crystal  space group  case  method  remark  result
MnHg2In4Sn2  P2/m  wavelength: 633, thickness: 10  r2SCAN  -  mean absorption cross section per unit volume of a small sphere in water at wavelengths from 400 to 700 nm 11.5 μm² per μm³; mean absorption cross section per unit volume of a small sphere in water at wavelengths from 700 to 1350 nm 2.6 μm² per μm³; mean interband contribution to Im ε between 800 and 2500 nm 72.8
HfGe4S6  P-1  -  DD-RSH-CAM with spin-orbit coupling  -  theoretical VBM–CBM gap 1.9 eV
Li3LuAt6  C2/m  -  r2SCAN+rVV10  -  atomic volume 35 Å³/atom
WTe2  P63/mmc  temperature: 300  Boltzmann equation in r2SCAN+rVV10  relaxed again to a volume 12% larger than its try's  orientation-averaged phonon thermal conductivity at room temperature from r²SCAN Boltzmann transport calculations 18.23 W m⁻¹ K⁻¹; minimum over directions of the lattice thermal conductivity κ_l at room temperature from r2SCAN Boltzmann transport 2.34 W m⁻¹ K⁻¹; max/min LTC anisotropy at room temperature (DFT-r2SCAN + BTE) 11.20; average phonon linewidth-to-frequency ratio at room temperature from the Boltzmann transport equation with r2SCAN 0.33 %; off-diagonal share of the lattice thermal conductivity at room temperature from r2SCAN Boltzmann transport 0.15 %
ordered LaIn0.25Al0.75N2  P3121  -  HSE06  -  static dielectric constant 21
Ta4WAs5  I41  -  r2SCAN+rVV10  -  heat of formation -0.5 eV per atom
Li7Mg6Pd6AgSn7  R3  -  r2SCAN+rVV10  -  atomic volume 17 Å³/atom
Y3CS  C2  -  PBEsol  -  bulk modulus 83 GPa
BaAl2O4  P-31m  -  r2SCANh  -  static dielectric constant 12
SnMo5O8  P21/c  -  HSE06  -  theoretical VBM–CBM gap 0.4 eV
Li2ScMgSnSb  P3m1  -  HSE06  -  heat of formation -0.6 eV per atom
GePS  Pnma  temperature: 300  HSE06  -  phonon thermal conductivity along c at room temperature from Boltzmann transport calculations with the HSE06 hybrid functional 6.25 W m⁻¹ K⁻¹
Cs2Cu5NiSe6  P-4m2  wavelength: 555, thickness: 200  r2SCAN, for the best-conducting or the mean polarisation  -  lowest plasmon resonance energy (max-conductivity or avg. polarization) 2.13 eV
InAl2Sb3(110) slab  Cmc21  -  r2SCAN+rVV10  -  E_vac − E_VBM 5.0 eV
chalcopyrite CaGeN2  -  -  r2SCAN  -  ρ 4.45 g cm⁻³; signed distance to the hull of all other phases (positive above) 7 meV per atom; crystal binding energy relative to isolated atoms 4.68 eV per atom
ZrNb2W  Fm-3m  -  PBEsol  -  heat of formation 0.1 eV per atom